crystal, case, functional, remark, result
wurtzite-structure AlN containing 4.17 at.% zinc and 2.08 at.% vanadium relative to total cations, "stress-free, single Al45Zn2VN48 special quasirandom structure, lowest-barrier path found without constraints for polarization reversal in 48 formula units", LDA, not checked against measurements, polarization switching barrier 91.8 meV per formula unit
Pca2₁ HfO2 with 6.25% Ti on the cation sites, "uniform switching with polar-spacer interchange, (001) film, ε_biax = -3%, one quasirandom Hf30Ti2O64 cell", r2SCAN+rVV10, not checked against measurements, "polarization switching barrier 95.9 meV per formula unit; reaction energy of polarization switching, E_final − E_initial, without dopant rearrangement 0.0 meV per formula unit; ½ΔP on switching, c-axis component 65.1 μC/cm²"
Sc-substituted polar orthorhombic ZrO2 with Sc on 12.5% of cation sites and 3.12% of the O sites vacant to compensate it, "stress-free, single Zr28Sc4O62 special quasirandom structure, lowest-barrier path found without constraints for polarization reversal in 32 formula units", PBEsol, not checked against measurements; the polar phase is strongly distorted, polarization switching barrier 8.1 meV per formula unit
polar orthorhombic (Pca21) ZrO2 with Ba on 3.12% of the cation sites and compensating vacancies on 1.56% of the O sites, "(111) film at -2% biaxial strain, one quasi-random Zr31BaO63 cell, lowest unconstrained path found for polarization reversal in 32 formula units", PBEsol, not checked against measurements, polarization switching barrier 24.0 meV per formula unit
polar orthorhombic (Pca21) HfO2 with Al on 6.25% of the cation sites and Nb on 6.25% of the cation sites, "stress-free, one quasi-random Hf28Al2Nb2O64 cell, lowest unconstrained path found for polarization reversal in 32 formula units", r2SCAN, not checked against measurements, polarization switching barrier 30.9 meV per formula unit
wurtzite-structure Al0.67Sc0.33N containing 2.08 at.% calcium and 2.08 at.% hafnium relative to total cations, "stress-free, single Al30Sc16HfCaN48 special quasirandom structure, lowest-barrier path found without constraints for polarization reversal in 48 formula units", r2SCAN, not checked against measurements; its saddle is one of uniform reversal, polarization switching barrier 79.1 meV per formula unit
wurtzite Al0.67Sc0.33N doped with 8.33% La on the cation sites, "0% biaxially strained (0001) film, disorder represented by a single Al28Sc16La4N48 SQS, concerted polarization flip through the flat-layered hexagonal structure", HSE06 on r2SCAN+rVV10 geometries, not checked against measurements, polarization switching barrier 303.0 meV per formula unit
Gd-substituted polar orthorhombic ZrO2 with Gd on 6.25% of cation sites and 1.56% of the O sites vacant to compensate it, "(111)-oriented film at -1% epitaxial strain, biaxial, one Zr30Gd2O63 special quasirandom structure, uniform switching through the Pbcm phase, oxygen ions passing through the cation planes", LDA, not checked against measurements, "polarization switching barrier 141.6 meV per formula unit; reaction energy of polarization switching, E_final − E_initial, without dopant rearrangement 23.1 meV per formula unit; ½ΔP on switching, c-axis component 72.3 μC/cm²"
Ni-substituted polar orthorhombic HfO2 with Ni on 9.38% of cation sites and 4.69% of the O sites vacant to compensate it, "stress-free, single Hf29Ni3O61 special quasirandom structure, lowest-barrier path found without constraints for polarization reversal in 32 formula units", HSE06 on r2SCAN+rVV10 geometries, not checked against measurements; its saddle is one of uniform reversal, polarization switching barrier 29.5 meV per formula unit
polar orthorhombic (Pca21) ZrO2 with Ca on 3.12% of the cation sites and compensating vacancies on 1.56% of the O sites, "(111) film at +1% biaxial strain, one quasi-random Zr31CaO63 cell, uniform polarization reversal through the tetragonal structure", r2SCAN, not checked against measurements, "polarization switching barrier 25.4 meV per formula unit; reaction energy of polarization switching, E_final − E_initial, without dopant rearrangement 10.5 meV per formula unit; ½ΔP on switching, c-axis component 44.2 μC/cm²"
wurtzite-type Al0.67Sc0.33N substituted with zinc on 6.25% of the cation sites and compensating nitrogen vacancies on 2.08% of the nitrogen sites, "zero pressure, single Al29Sc16Zn3N47 SQS realization, uniform (no nucleation or domain walls) switching through the layered hexagonal structure", HSE06 on r2SCAN+rVV10 geometries, not checked against measurements, polarization switching barrier 90.7 meV per formula unit
polar orthorhombic (Pca21) HfO2 with Gd on 6.25% of the cation sites and Ta on 6.25% of the cation sites, "fully relaxed, one Hf28Gd2Ta2O64 SQS, uniform switching through the tetragonal P4_2/nmc structure", PBEsol, not checked against measurements, "polarization switching barrier 62.4 meV per formula unit; reaction energy of polarization switching, E_final − E_initial, without dopant rearrangement -3.9 meV per formula unit; ½ΔP on switching, c-axis component 53.7 μC/cm²"